At the r2SCAN+rVV10 level, LaInSb in No. 12 (no spin) shows a volumetric mass density of 6.51 g/cm³, a cohesive energy per atom of 4.18 eV per atom and a Fermi-level density of states of 0.256 per eV per atom. According to r2SCAN, AgSbO3 in Pn-3 has a volumetric mass density of 6.63 g/cm³, an energy above the lowest-energy combination of other phases of 47 meV atom⁻¹ and a cohesive energy per atom of 3.89 eV per atom. According to r2SCAN, Ta₂Mo₂O₁₁ in No. 166 has a volumetric mass density of 5.13 g/cm³, an energy above the lowest-energy combination of other phases of -4 meV atom⁻¹ and a cohesive energy per atom of 6.45 eV per atom. At the r2SCAN level, ErSiBO₅ in No. 14 shows a volumetric mass density of 5.77 g/cm³ and an energy above the lowest-energy combination of other phases of 9 meV atom⁻¹. At the r2SCAN level, Ta₄GaSiB₄ in No. 13 shows a volumetric mass density of 12.30 g/cm³, an energy above the lowest-energy combination of other phases of 64 meV atom⁻¹, a cohesive energy per atom of 7.02 eV per atom and a Fermi-level density of states of 0.16 per eV per atom. At the r2SCAN+U level, NiRh₂O₄ (nickel rhodite) in No. 74 shows a volumetric mass density of 7.09 g/cm³ and an energy above the lowest-energy combination of other phases of 48 meV atom⁻¹. At the r2SCAN+rVV10 level, Cd₁₃In₂Se₁₆ in No. 121 shows a volumetric mass density of 5.57 g/cm³, an energy above the lowest-energy combination of other phases of 25 meV atom⁻¹ and a cohesive energy per atom of 2.82 eV per atom. At the r2SCAN level, RuIr₂ in No. 194 shows a volumetric mass density of 19.21 g/cm³, an energy above the lowest-energy combination of other phases of 40 meV atom⁻¹, a cohesive energy per atom of 6.85 eV per atom and a Fermi-level density of states of 0.99 per eV per atom. According to r2SCAN, Ba4CaGa2Sb in I4/mcm has a volumetric mass density of 4.53 g/cm³, an energy above the lowest-energy combination of other phases of 21 meV atom⁻¹, a cohesive energy per atom of 2.97 eV per atom and a Fermi-level density of states of 0.41 per eV per atom. According to r2SCAN+rVV10, (SF6)(F2) in R-3 has a volumetric mass density of 2.64 g/cm³, an energy above the lowest-energy combination of other phases of 10 meV atom⁻¹ and a cohesive energy per atom of 2.67 eV per atom. At the r2SCAN level, BaVO3Cl in Pnma shows a volumetric mass density of 4.41 g/cm³, an energy above the lowest-energy combination of other phases of -16 meV atom⁻¹ and a cohesive energy per atom of 5.62 eV per atom. Experimentally, BaNb2O6 (orthorhombic) has a density of 5.44 g/cm³ (298 K). At the r2SCAN level, BaNb₂O₆ (barium metaniobate) in No. 75 shows a volumetric mass density of 5.47 g/cm³, an energy above the lowest-energy combination of other phases of 21 meV atom⁻¹ and a cohesive energy per atom of 6.65 eV per atom.